formula	method	result
hexagonal VB2(10-11) grown on tetragonal InGaP2(100) [zincblende (110)]	r2SCAN+rVV10	minimum interfacial distance 1.92 Å; interface dipole 0.210 eV
P6/mmm ZrB2(10-11) on Fm-3m RbH(100)	r2SCAN+rVV10	minimum interfacial distance 2.05 Å; interface dipole 3.36 eV
C2/m CuAl(001) on P-4m2 HgCdTe2(001) [zincblende (100)]	r2SCAN+rVV10	minimum interfacial distance 2.53 Å; interface dipole 0.0163 eV
L12 ScRh3(110) grown on tetragonal CuAlS2(101)	r2SCAN+rVV10	minimum interfacial distance 2.26 Å; interface dipole -0.592 eV
fcc Cu(110) grown on perovskite SrBiO3(10-1)	r2SCAN+rVV10	minimum interfacial distance 1.88 Å; interface dipole 0.778 eV
fcc Pt(110) grown on tetragonal InGaP2(100) [zincblende (110)]	r2SCAN+rVV10	minimum interfacial distance 2.30 Å; interface dipole 0.477 eV
MAX-phase Zr2InN(0001) grown on cubic BAs(111)B	r2SCAN+rVV10	minimum interfacial distance 2.83 Å
orthorhombic YSi(010) grown on sillenite Bi12GeO20(110)	r2SCAN+rVV10	minimum interfacial distance 2.12 Å; interface dipole -0.778 eV
fcc Pt(100) grown on hexagonal GaN(10-10)	r2SCAN+rVV10	minimum interfacial distance 2.06 Å; interface dipole 0.677 eV
fcc Pt(111) grown on orthorhombic SrSi6N8(100)	r2SCAN+rVV10	minimum interfacial distance 2.04 Å; interface dipole 0.344 eV
hexagonal YB2(11-20) grown on tetragonal ZnSnP2(110)	r2SCAN+rVV10	minimum interfacial distance 2.08 Å; interface dipole -1.61 eV
face-centered cubic Ag(111) grown on orthorhombic Li2PdO2(011)	r2SCAN+rVV10	minimum interfacial distance 2.62 Å; interface dipole 1.80 eV